Calculated properties

DFT-HSE06 run on In3ScS6 (R3) finished: theoretical largest energy gap near the Fermi level = 2.342 eV, theoretical occupied-unoccupied gap = 2.342 eV
optB88-vdW run on YAP (yttrium orthoaluminate), cadmium-for-yttrium substitution, 1 out of 8 finished: theoretical largest energy gap near the Fermi level = 4.934 eV, theoretical occupied-unoccupied gap = 0.000 eV
DFT-HSE06 run on BaCuCrTe3 (P21/m), neutral Ba vacancy, 24-atom cell (remark: doubtful: the moment doesn't fit the electron count, so bands are partly filled on this k-mesh) finished: theoretical largest energy gap near the Fermi level = 0.298 eV, theoretical occupied-unoccupied gap = 0.000 eV, M_tot per cell = 11.51 μB, maximum atom-resolved spin moment = 3.441 μB
DFT-r2SCAN run on Mg2SiTe4 (I-42m), Ga substituting for Si, 1 in 8 finished: theoretical largest energy gap near the Fermi level = 1.872 eV, theoretical occupied-unoccupied gap = 0.000 eV